Simulation summary

The reaction Ge-O + H2 → Ge-H + H-O of one molecule with one Ge-O bond in amorphous GeO2 (at one 1.74 Å bond picked as typical, with the attacked Ge bonded to 4 O, and the leaving O to 2 Ge at an angle of 126° to the bond, in the product) was studied in r2SCAN+rVV10 (remark: a learned potential made the glass; reducing the cations instead may be far more favourable), where its distance from the attacked Ge to the leaving O equals 2.65 Å, its distance from the attacked Ge to the molecule's attacking H equals 1.50 Å, its distance from the molecule's attacking H to the transferred H equals 3.31 Å and its distance from the leaving O to the transferred H equals 0.98 Å.